With r2SCAN+rVV10, we obtain for a surface Si atom (bonded to 3 Si, and to C of the adsorbate; 1.8 Å below the adsorbate-free surface's top heavy atom) beside reacted 3-hexyne (turned into C6H10Cl (with Cl from the slab, on Si)) on (2×1)-reconstructed Si(100) surface with each dimer atom capped by one Cl (areal coverage of 0.85 per square nanometer) (remark: other products may be lower) a shortest bond length Si-Si of 2.37 Å, a longest bond length Si-Si of 2.43 Å and a bond length Si-C (to the adsorbate) of 1.88 Å.